{"formula": "lanthanum nickel silicide (La2NiSi)", "sg": "#11", "xc": "DFT-r2SCAN", "elastic shear modulus [GPa]": 14.7, "Young's modulus of elasticity [GPa]": 40.1, "Poisson's coefficient ν": 0.36, "volumetric mass density [g cm⁻³]": 6.03, "bulk modulus [GPa]": 47.4, "universal anisotropy index A^U": 2.5}
{"formula": "intermetallic Mg2Ir2Sn", "sg": "#71", "xc": "DFT-r2SCAN", "elastic shear modulus [GPa]": 50.5, "Young's modulus of elasticity [GPa]": 133, "Poisson's coefficient ν": 0.31, "volumetric mass density [g cm⁻³]": 10.1, "bulk modulus [GPa]": 103, "universal anisotropy index A^U": 1.7}
{"formula": "C6H8Na2O11S2", "sg": "P-1", "xc": "r2SCAN+rVV10", "elastic shear modulus [GPa]": 13.0, "Young's modulus of elasticity [GPa]": 33.7, "Poisson's coefficient ν": 0.30, "volumetric mass density [g cm⁻³]": 2.18, "bulk modulus [GPa]": 25.5, "universal anisotropy index A^U": 4.4}
{"formula": "Cd2GeSiP4", "sg": "#82", "xc": "DFT-r2SCAN", "elastic shear modulus [GPa]": 40.5, "Young's modulus of elasticity [GPa]": 104, "Poisson's coefficient ν": 0.28, "volumetric mass density [g cm⁻³]": 4.27, "bulk modulus [GPa]": 78.2, "universal anisotropy index A^U": 0.69}
{"formula": "intermetallic MgTi2Ga2", "sg": "#127", "xc": "DFT-r2SCAN", "elastic shear modulus [GPa]": 76.3, "Young's modulus of elasticity [GPa]": 184, "Poisson's coefficient ν": 0.21, "volumetric mass density [g cm⁻³]": 5.12, "bulk modulus [GPa]": 105, "universal anisotropy index A^U": 0.98}
{"formula": "barium magnesium rhodium oxide (Ba2MgRhO6)", "sg": "#225", "xc": "DFT-r2SCAN", "elastic shear modulus [GPa]": 78.3, "Young's modulus of elasticity [GPa]": 196, "Poisson's coefficient ν": 0.25, "volumetric mass density [g cm⁻³]": 6.31, "bulk modulus [GPa]": 130, "universal anisotropy index A^U": 0.11}
{"formula": "MoRh2Pd", "sg": "Pmmn", "xc": "DFT-r2SCAN", "elastic shear modulus [GPa]": 105, "Young's modulus of elasticity [GPa]": 280, "Poisson's coefficient ν": 0.33, "volumetric mass density [g cm⁻³]": 11.9, "bulk modulus [GPa]": 272, "universal anisotropy index A^U": 0.17}
{"formula": "CdZnSi2As4", "sg": "#82", "xc": "DFT-r2SCAN", "elastic shear modulus [GPa]": 40.8, "Young's modulus of elasticity [GPa]": 103, "Poisson's coefficient ν": 0.26, "volumetric mass density [g cm⁻³]": 4.88, "bulk modulus [GPa]": 72.2, "universal anisotropy index A^U": 0.57}